{"formula": "GaIn5Sb3As3", "sg": "Cm, no. 8", "xc": "AM05", "excess enthalpy over a mechanical mixture of Cm In5GaAs6 and Cm In5GaSb6 [meV per atom]": 15.38}